DFT results

With HSE06 hybrid DFT, we obtain for AlCo₃Si₅ [C2/c] (remark: doubtful: it includes the strain energy of another functional's geometry) a heat of formation of -0.3 eV atom⁻¹.

Calculations on MoTiS₂Se₂ [Pm] with DFT-LDA (remark: doubtful: it includes the strain energy of another functional's geometry) yield a heat of formation of -1.0 eV atom⁻¹.

With r2SCAN+D3(BJ), we obtain for TlLaI [P3̄m1] a heat of formation of -1.2 eV atom⁻¹.

Calculations on Al₂AgTi [I4̄m2] with MACE-MPA-0 (machine-learned potential) yield a heat of formation of -0.2 eV atom⁻¹.

With DFT (PBEsol), we obtain for InAl₄Cu₃Ni₂ [Cm] a heat of formation of -0.3 eV atom⁻¹.

With r2SCAN meta-GGA, we obtain for InBa₃O [Pm3̄m] a heat of formation of -1.4 eV atom⁻¹.

Calculations on Au₄MnY [P4/mmm] with MACE-MPA-0 (machine-learned potential) yield a heat of formation of -0.4 eV atom⁻¹.

With r2SCAN+D3(BJ), we obtain for a free-standing 2D crystal of Pt₂HfSe₃Te₃ [Cm] (1-layer) a heat of formation of -0.6 eV atom⁻¹.

With DFT-LDA, we obtain for TlCs₂Cl₅ [I4mm] (remark: doubtful: it includes the strain energy of another functional's geometry) a heat of formation of -1.7 eV atom⁻¹.

Calculations on GaIrRuCr [F4̄3m] with HSE06 hybrid DFT (remark: not the ground state; doubtful: it includes the strain energy of another functional's geometry) yield a heat of formation of -0.5 eV atom⁻¹.

Calculations on SnIn₂SrO₆ [R3̄] with r2SCAN+rVV10 yield a heat of formation of -2.2 eV atom⁻¹.

Calculations on ordered In₀.₂₅Ga₀.₇₅Se [Cm] with r2SCAN+D3(BJ) yield a heat of formation of -0.7 eV atom⁻¹.

Calculations on Ru2Co3 [C2/m] with DFT (PBEsol) yield a heat of formation of 0.1 eV atom⁻¹.

With DFT (PBEsol), we obtain for SnAuPdSb [P3m1] a heat of formation of -0.3 eV atom⁻¹.

Calculations on NiSrSiN [P4/nmm] with DFT (PBEsol) yield a heat of formation of -0.9 eV atom⁻¹.

Calculations on ordered Hf₀.₈Zr₀.₂S₁.₆Te₀.₄ [C2/m] with rVV10 yield a heat of formation of -1.5 eV atom⁻¹.

With DFT-LDA, we obtain for BaAuZnIn [R3m] (remark: doubtful: it includes the strain energy of another functional's geometry) a heat of formation of -0.4 eV atom⁻¹.

Calculations on Zr₄AsS₅ [C2/m] with DFT-LDA (remark: doubtful: it includes the strain energy of another functional's geometry) yield a heat of formation of -1.7 eV atom⁻¹.

With PET-MAD-S 1.6 (machine-learned potential), we obtain for Mo₅W₄Zr [P4/mmm] a heat of formation of 0.0 eV atom⁻¹.

With DFT (PBEsol), we obtain for ordered Mg₀.₆Hg₀.₄Se₀.₁S₀.₁Te₀.₈ [Pm] a heat of formation of -0.6 eV atom⁻¹.

With MACE-MPA-0 (machine-learned potential), we obtain for ordered Li₄OBr₁.₅Cl₀.₅ [Amm2] a heat of formation of -1.8 eV atom⁻¹.

With PET-OMat-S (machine-learned potential), we obtain for CrNi3Mo4B4 [Aem2] a heat of formation of -0.2 eV atom⁻¹.

With MS-B86bl, we obtain for Cd₃Pb₄Te₃Se₄ [Cm] (remark: doubtful: it includes the strain energy of another functional's geometry) a heat of formation of -0.4 eV atom⁻¹.

Calculations on In₂MnZr₆ [P6̄2m] with vdW-DF-cx (remark: doubtful: it includes the strain energy of another functional's geometry) yield a heat of formation of -0.2 eV atom⁻¹.